DFT results

formula & space group & system & observed & method & remark & result \\
\hline
YbAu3 & Pmmn & (100) surface, 7.4 Å film & - & GGA-PBEsol & - & vacuum work function 4.05 eV \\
Cd$_{7}$SnS$_{2}$Se$_{6}$ & Cm & neutral Se vacancy (site 6 of 6), 32 atoms/cell & - & r2SCAN meta-GGA & - & average outward breathing displacement of the defect's nearest neighbours 0.115 Å; maximum host-atom displacement 0.149 Å \\
MgZn2Al2 & I4/mmm & - & - & HSE06 hybrid DFT & - & near-Fermi-level density of states (DOS, window half-width ≈ 0.4 eV) 0.264 states/eV per atom \\
PbZnSeTe & - & Tl at the Pb position in a sheet, 1 out of 9 & - & HSE06 hybrid DFT & doubtful: it includes the strain energy of another functional's geometry & substitutional energy 0.78 eV \\
MgSc2Ge2 & P4/mbm & (100) surface, 13.9 Å film & - & PET-OMat-S (machine-learned potential) & - & surface energy γ 1.30 J/m² \\
fergusonite YTaO$_{4}$ & C2/c & Sn at the Y position, 1 out of 4 & - & r2SCAN meta-GGA & - & length of lattice vector a 6.958 Å; b-axis length 10.99 Å; cell length c 5.030 Å; mean distance between the dopant and its 8 nearest neighbours 2.381 Å; ΔV$_{atom}$/V$_{atom}$ -0.127 % \\
yttrium indium oxide Y$_{6}$In$_{3}$O$_{2}$ & I4/mmm & (1 0 1) face, slab thickness = 9.1 Å & - & MACE-MPA-0 (machine-learned potential) & - & surface energy γ 0.74 J/m² \\
intermetallic WRuCu$_{2}$Al$_{6}$ & C2 & Au at the Cu position (14-fold site), 1 out of 6 & - & HSEsol & - & near-Fermi-level density of states (DOS, window half-width ≈ 0.4 eV) 0.340 states/eV per atom \\
intermetallic Hf$_{3}$Co$_{2}$Zn$_{3}$ & P31m & neutral Co vacancy, 24 atoms/cell & - & GGA-PBEsol & - & near-Fermi-level density of states (DOS, window half-width ≈ 0.4 eV) 0.649 states/eV per atom \\
platinum selenide PtSe$_{4}$ & - & Ir at the Pt position in a sheet, 1 out of 4 & - & r2SCAN meta-GGA & - & length of lattice vector a 5.000 Å; b-axis length 6.890 Å; distance between the outermost atomic planes 3.816 Å; mean distance between the dopant and its 6 nearest neighbours 2.487 Å; relative variation of the area per atom -1.238 % \\
intermetallic TiCoAl(0 0 1) & Cmcm & slab thickness = 8.0 Å & - & SevenNet-0 (machine-learned potential) & - & surface energy γ 1.84 J/m² \\
Ta5B2Si & Fmmm & Sn substituting for Si, 1 in 4 & - & r²SCAN+D3(BJ)-ATM+SOC & - & substitutional energy 2.63 eV \\
Rb2RhF6 & P-3m1 & neutral Rb vacancy, 27-atom cell & - & GGA-PBEsol & - & near-Fermi-level density of states (DOS, window half-width ≈ 0.4 eV) 0.539 states/eV per atom; spin polarisation of the electronic states near the Fermi level -75.74 %; net spin magnetic moment per cell 4 μB; max. atomic spin moment m$_{s}$ 0.745 μB \\
intermetallic SrMgHg$_{2}$Al$_{2}$ & C2/m & - & - & r2SCAN meta-GGA & - & near-Fermi-level density of states (DOS, window half-width ≈ 0.4 eV) 0.352 states/eV per atom \\
Sc2Pd2Ag & P4/mbm & (100) surface, 3.7 Å film & - & r2SCAN meta-GGA & - & average nearest-neighbor distance ⟨d$_{NN}$⟩ 2.677 Å; slab thickness between the outermost nuclei 2.357 Å; shortest interatomic distance d$_{min}$ 2.613 Å \\
yttrium iridium silicide YIrSi & Pnma & (0 1 0) face, slab thickness = 6.3 Å & bulk YIrSi (Pnma): band gap = 0 eV (a metal, no gap) & HSEsol & - & calculated band gap 0.00 eV \\